DFT results

the reaction MoI4* → MoI3* + I* on Si-terminated tetragonal MoSi2(112) precovered with 6.5 CH3 per nm², 1.24 nm² cell by harmonic transition-state theory on r2SCAN+rVV10//rev-vdW-DF2 (remark: the same calculation in rev-vdW-DF2 missed its lab check on clean surfaces' barriers; the layer has a lower arrangement that the search missed; the barrier may be far too high, as the path may not begin at the reactant's lowest pose; the surface itself rearranges; the layer rearranges into a higher form than its reference, and a lower one may exist; close to its periodic image, so may depend on the cell's size; may include a further rebuilding of the surface; getting through the layer probably has a higher barrier; may be too fast, as any rise to the separated fragments isn't counted) => common logarithm of the reaction probability per surface collision from the gas phase at 300 °C, layer blocking not included -12.7
monoclinic HfO<sub>2</sub>, calcium–fluorine defect pair (Ca<sub>Hf</sub>–F<sub>O</sub>), charge 0, spin 1/2, on the O site with 3 Hf at a mean 2.08 Å, about C1 symmetry, nucleus: O with 1 O at 2.13 Å and 4 Hf at 2.21 to 2.34 Å, 2.13 Å from the atom with the most spin by r2SCAN on HSE06 geometries (remark: this charge is never the stable one; in a test radical the isotropic part was over 25% off the all-electron value) => ¹⁷O hyperfine coupling (A<sub>xx</sub> + A<sub>yy</sub> + A<sub>zz</sub>)/3 -84.2 MHz, electron–nuclear dipolar coupling constant T for ¹⁷O (A∥ = A<sub>iso</sub> + 2T) -57.9 MHz
the reaction cyclo[C(CH3)(SiH3)CHCHCHCH]* → cyclo[C(CH3)(SiH2)CHCHCHCH]* + H* on Si-terminated ZrSi2(021) (axes c < a < b) by harmonic transition-state theory on r2SCAN+rVV10//rev-vdW-DF2 (remark: the same calculation in rev-vdW-DF2 missed its lab check on barriers) => log10(k<sub>f</sub>/s⁻¹) at 200 °C 11.2, log10(k<sub>f</sub>/s⁻¹) at 300 °C 11.6, log10(k<sub>f</sub>/s⁻¹) at 400 °C 11.8, log10 k<sub>b</sub> (s⁻¹ per site, unit coverages) at 300 °C 2.0, log10 of the reactive sticking probability at 300 °C 0.0
α-cristobalite SiO2(101) with 4.9 single silanols per nm², reaction O-SiH(NMe2)2* + tBuOH → O-SiH(NMe2)(OtBu)* + HNMe2 (co-reactant's ligand exchange; following O-H* + SiH(NMe2)3 → O-SiH(NMe2)2* + HNMe2; the grafted Si is bonded to one O of the surface), 1.63 nm² cell by r2SCAN+rVV10 => ΔZPE‡ relative to the adsorbed pre-reaction complex 0.05 eV, change in zero-point energy from the separated reactants to the transition state 0.04 eV, zero-point vibrational energy (ZPVE) correction to the adsorption energy prior to reaction -0.01 eV, ΔZPE (separated reactants → separated products) -0.05 eV
a free-standing (100) film of 6 cation layers cut from β (C2/m) Ga2O3, indexed on a 12.2 × 3.0 × 5.8 Å cell, 2×1 cell, bare, doped with 1 Al for Ga per 35 Å² cell, dopants in the outermost cation layer by r2SCAN+rVV10 (remark: this method missed its lab check) => E<sub>seg</sub> (referenced to the film center, negative if favorable) 0.168 eV per Al
MoN (Pnma, no. 62), dissolved Rh, rich limits set by the pure elements or spontaneous vacancies, ignoring other compounds by r²SCAN (remark: this method missed its lab check; the perfect host can distort, which makes this less sure; this route is in doubt) => Mo-rich equilibrium activation enthalpy of diffusion via V_Mo, with its most stable site as the zero of energy 3.19 eV, equilibrium E<sub>a</sub> for Mo-vacancy-assisted diffusion from the ground-state site, N-rich 2.16 eV
PbZr<sub>0.5</sub>Ti<sub>0.5</sub>O<sub>3</sub>(001) thin-film capacitor (polar tetragonal P4mm phase) with TiC(001) electrodes at zero bias (short circuit), 17 cation planes thick, ending in (Zr,Ti)O2, ordered alloy, rock-salt TiC strained to fit the film, abrupt single-domain model by r2SCAN+rVV10 (remark: not checked against measurements; the electrode is strained by up to 7.7%; carriers spilled into the film in r2SCAN+rVV10, so barriers and fields reflect a pinned band edge, not the interface) => thickness-direction zero-field polarization of the structure midway through the film 75.9 μC/cm², electric displacement at the centre of the film 73.9 μC/cm²
reaction Ni(iPr-amd)2* → Ni(CH3CH(CH3)NC(CH2)NCH(CH3)CH3)(iPr-amd)* + H* on Ni/Si-terminated NiSi(111) precovered with 3.9 Cl per nm², 1.54 nm² cell, iPr-amd: N,N'-diisopropylacetamidinate by rev-vdW-DF2 (remark: this method missed its lab check on clean surfaces' barriers; the surface itself rearranges; the layer rearranges into a higher form than its reference, and a lower one may exist; an adsorbed state may be short-lived; the saddle has no imaginary mode on a rigid slab; the search may have missed a lower arrangement of the layer) => reaction barrier measured from the adsorbed reactant 1.47 eV
non-crystalline In–Ga–Zn oxide with [In]:[Ga]:[Zn] = 3:1:1, O atom (bonded to 3 In and 1 Zn; 2.58 Å from the defect) at an O vacancy holding one H (charge +1; as H on metal; the missing O was bonded to 4 In; nearest metals In at 2.1 Å, In at 2.2 Å, In at 2.6 Å, In at 2.6 Å and In at 3.7 Å) by r²SCAN (remark: such values missed their lab check; a learned potential made the glass) => electric quadrupole coupling constant C_Q of the O-17 nucleus 2.65 MHz, electric-field-gradient (EFG) asymmetry η 0.25
α-Al<sub>2</sub>O<sub>3</sub>, carbon–calcium defect pair (C<sub>O</sub>–Ca<sub>Al</sub>), in its lowest form at each charge by HSE06 (remark: the pair may not be bound; the supercell may bias an open shell's anisotropy; not checked against measurements) => slope of defect formation energy vs. (001) biaxial tensile strain, charge state -2, Fermi level at VBM -760 meV/%, dE_f/dε for uniaxial stress ∥ [100] (ε > 0 in tension, q = -2, E<sub>F</sub> = E<sub>VBM</sub>, min. over orientations) -279 meV/%, formation energy change per unit tensile strain under [100] uniaxial stress, highest value over orientations, q = -2, E<sub>F</sub> at the valence band maximum -256 meV/%
LiF (Fm-3m), cleavage on the (211) plane, cut between atomic planes 0.81 Å apart, with Li and F outermost on both sides by r²SCAN (remark: on a k-mesh that may miss the band edges) => computed band-gap energy at an unrelaxed cleavage opening of 1.05 Å 6.78 eV, computed band-gap energy at an unrelaxed cleavage opening of 1.4 Å 5.67 eV, computed band-gap energy at an unrelaxed cleavage opening of 1.9 Å 4.52 eV, computed band-gap energy at an unrelaxed cleavage opening of 2.6 Å 3.62 eV, computed band-gap energy at an unrelaxed cleavage opening of 3.6 Å 3.16 eV
clean Si(001)-2×1 with rebonded SB steps, reaction Ge2H6(g) → Ge2H5* + H* (dissociative adsorption) at the two atoms of the upper terrace's last dimer (bare Si and bare Si), 4.73 nm² cell by transition-state theory on rev-vdW-DF2//r2SCAN+rVV10 (remark: r2SCAN+rVV10 missed its lab check on barriers; the steps were kept buckled, though a level form with spins is lower in some methods) => lg(r/s⁻¹) per free surface site, gas → TS, 1 Torr, 400 °C 2.7, lg(r/s⁻¹) per free surface site, gas → TS, 1 Torr, 600 °C 2.4, lg(r/s⁻¹) per free surface site, gas → TS, 1 Torr, 800 °C 2.3, lg(r/s⁻¹) per free surface site, gas → TS, 1 Torr, 1000 °C 2.2, common logarithm of the rate constant in s⁻¹ for the adsorbed reactant to cross the barrier at 400 °C 8.6, common logarithm of the rate constant in s⁻¹ for the adsorbed reactant to cross the barrier at 600 °C 9.4
splitting of CH<sub>3</sub>C(CH<sub>2</sub>)N* into CH<sub>3</sub>CN* and CH<sub>2</sub>* on the silicon-terminated (111) face of CoSi<sub>2</sub> already carrying 5.4 adsorbed nitrogen atoms per square nanometer, 1.12 nm² cell by rev-vdW-DF2 (remark: not checked against measurements; the surface itself rearranges; the layer rearranges into a lower form than its reference; the layer has a lower arrangement that the search missed; may include a further rebuilding of the surface; the layer is metastable) => ΔE<sub>rxn</sub> (species adsorbed separately) 1.51 eV
MgO (Fm-3m), Na on Mg's site next to a vacancy of Mg, charge -1, spin 1, about C2v symmetry, nucleus: Mg with 6 O at 2.02 to 2.16 Å, 2.02 Å from the atom with the most spin, mean of 2 alike by DD-PBE0 on HSE06 geometries (remark: the isotropic part lacks core polarization) => isotropic hyperfine constant a(²⁵Mg) 1.48 MHz, axial component b of the ²⁵Mg hyperfine tensor (A<sub>∥</sub> = A<sub>iso</sub> + 2b) -0.17 MHz
gaseous BMe2(Me-amd), name: (N,N'-dimethylacetamidinato)dimethylborane by ωB97M-V//ωB97X-D3(BJ) (remark: the ion is at best metastable) => C(2p) character of the attached electron's orbital at the anion's equilibrium geometry 42 %, N(2p) character of the attached electron's orbital at the anion's equilibrium geometry 25 %, H(1s) character of the attached electron's orbital at the anion's equilibrium geometry 11 %, C(2s) character of the attached electron's orbital at the anion's equilibrium geometry 7 %, portion of the geometry-optimised anion's extra-electron orbital falling outside the shells occupied in the free atoms 12 %, root-mean-square orbital radius r<sub>rms</sub> of the excess electron (relaxed anion) 2.2 Å
bare Cu(111) surface, S atom (bonded to C and S, and to Cu of the surface; one of 2 alike) of intact adsorbed Me2S2, coverage 1.14 per nm² by r2SCAN ΔSCF on r2SCAN+rVV10 geometries (remark: not checked against measurements; at best metastable, as a reacted form is lower) => core-level S 2p3/2 binding-energy shift (relative to S bonded to C and S in gaseous Me2S2, after adding the adsorbate-free surface's work function) -0.89 eV, initial-state part of the S 2p3/2 shift (relative to S bonded to C and S in gaseous Me2S2, after adding the adsorbate-free surface's work function) 2.40 eV, final-state (screening) part of the S 2p3/2 shift (relative to S bonded to C and S in gaseous Me2S2, after adding the adsorbate-free surface's work function) -3.29 eV
a free-standing (100) film of 4 cation layers cut from antipolar orthorhombic (Pbca) ZrO2, indexed on a 10.1 × 5.3 × 5.1 Å cell, bare by r2SCAN on r2SCAN+rVV10 geometries (remark: not checked against measurements; it may have no barrier to the lower form; only metastable) => E<sub>surf</sub> (mean of both faces) 1.87 J/m², energy difference E − E<sub>m</sub> (m: bulk monoclinic P21/c phase) 821.2 meV per cation, size of the vacuum-level shift from one face to the other 0.00 eV
4H-SiC (P6<sub>3</sub>mc, no. 186), germanium–sulfur defect pair (Ge<sub>Si</sub>–S<sub>C</sub>), on the hexagonal site of C and the hexagonal site of Si, net spin 1 μB at charge +1 and 0 μB at charge 0 by HSE06 + one-dimensional multiphonon theory (remark: the pair isn't bound at some charges; from an extrapolated curve; near or past the s-wave limit, so it only shows fast capture; such values missed their lab check badly, and real capture can be far faster) => electron-capture cross section of the +1 charge state at room temperature, direct multiphonon process 3.3e-13 cm², electron-capture cross section of the +1 charge state at 150 K, direct multiphonon process 6.6e-13 cm², electron-capture cross section of the +1 charge state at 450 K, direct multiphonon process 2.2e-13 cm², direct multiphonon electron capture coefficient at room temperature for the defect in charge state +1 6.6e-06 cm³/s, thermal activation energy of σ<sub>n</sub> near 300 K, electron capture at q = +1 -0.03 eV
ZrHfO<sub>4</sub> (Pc, no. 7), aluminum–tungsten defect pair (Al<sub>Zr</sub>–W<sub>Hf</sub>), polar orthorhombic phase, Hf and Zr in alternate (001) planes, charge -1, spin 1, about C1 symmetry, nucleus: O with 1 W at 2.10 Å, 2 Zr at 2.15 to 2.27 Å and 1 Hf at 2.25 Å, 2.1 Å from the atom with the most spin by HSE06 (remark: the sign means little, as η is near 1) => nuclear quadrupole coupling constant of ¹⁷O 1.48 MHz, EFG asymmetry (V<sub>xx</sub> − V<sub>yy</sub>)/V<sub>zz</sub> 0.93
Ir(acac)(CO)<sub>2</sub>* → Ir(acac)(CO)* + CO* on Ir(211) with 5.5 H per nm² preadsorbed, 1.82 nm² cell, acac: acetylacetonate by r2SCAN+rVV10//rev-vdW-DF2 (remark: the same calculation in rev-vdW-DF2 missed its lab check on clean surfaces' barriers; an adsorbed state may be short-lived) => reaction barrier measured from the adsorbed reactant 0.00 eV
reaction SiH3N(CH3)2* → N(CH3)2* + SiH3* on Ni-terminated δ-Ni2Si(100) (axes b < a < c) precovered with 5.7 CO per nm², 1.05 nm² cell by RPBE//rev-vdW-DF2 (remark: the layer rearranges into a higher form than its reference, and a lower one may exist; only an estimate, as no saddle converged) => apparent activation energy relative to the gas-phase reactant 1.12 eV, difference in gas-referenced transition-state energy between the covered and clean surfaces (covered − clean) 1.22 eV
Si substituting for Al at the coincidence interface of Al-terminated θ-CuAl2(001) with Ta-terminated WC-type TaN(0001), one solute atom per 1.08 nm², matched at 3:15 surface cells, rotated by 15°, TaN strained by 0.1% and -3.7% by RPBE (remark: the same calculation in r2SCAN missed its lab check; an idealized interface, with no sites tried inside the TaN; may depend strongly on the coverage; the conductor would break within itself first; the fracture surfaces are metastable) => Rice-Wang change in work of separation per solute atom, solute on the TaN fracture surface (negative if embrittling) -0.63 eV
CH<sub>3</sub>CH(CH<sub>3</sub>)OH* → CH<sub>3</sub>C(CH<sub>3</sub>)OH* + H* on Ru(0001) precovered with 9.8 CO/nm², 1.02 nm² cell by harmonic transition-state theory on rev-vdW-DF2 (remark: this method missed its lab check on clean surfaces' barriers; the barrier may be too high, as the path starts above the reactants' lowest state; the barrier may be too low, as DFT didn't follow the whole path; may be too fast, as any rise to the separated fragments isn't counted) => log10(k<sub>f</sub>/s⁻¹) at 200 °C 2.6, log10(k<sub>f</sub>/s⁻¹) at 300 °C 4.3, log10(k<sub>f</sub>/s⁻¹) at 400 °C 5.6
a shorted capacitor of polar (Pca21) Hf0.5Zr0.5O2 (111) between Rh(111) electrodes, 6 cation planes thick, ordered alloy, fcc Rh strained to fit the film, abrupt single-domain model, polarization counted from cubic fluorite, with 1/2 O removed and 1/2 F added for each outermost cation at its top interface, polarized toward the top interface by PBEsol on r2SCAN+rVV10 geometries (remark: the same calculation in HSE06 missed its lab check) => electron barrier height for polarization directed away from the interface 1.76 eV, electron injection barrier at the electrode to which the polarization points 1.72 eV, p-type SBH (polarization away from the interface) 2.24 eV, depth of the valence-band maximum below the electrode Fermi level (P toward the interface) 2.28 eV